Formula & Space group & Case & Method & Result \\
\hline
O3-NaScO2 & R-3m & - & DFT (PBEsol) & Debye temperature (elastic) 668.3 K \\
Zr$_{2}$CoNi & P2$_{1}$/m, #11 & at 12 GPa & PBEsol+DMFT & calculated bandgap 0.0 eV \\